Calculations on Ga2LiCsTe2Se2 (space group P2, no. 3) with r²SCAN+rVV10 yield a shear modulus of 12 GPa and a Young's modulus of 30 GPa.
With LDA, we obtain for Sn7Ir3 (space group Im-3m, no. 229) a calculated band gap of 0.00 eV.
Calculations on B2SeS (space group P-1) with the study of doping limits (r²SCAN+rVV10, against HSE06's band edges) yield a n-type doping limit below the conduction-band bottom of 0.20 eV and a p-type doping limit above the valence-band top of -1.35 eV.
With r2SCAN, we obtain for Pt2Na2B (space group P4/mbm, no. 127) a density of 9.29 g/cm³, a cohesive energy of 4.36 eV/atom and a states at Fermi level of 0.151 per eV per atom.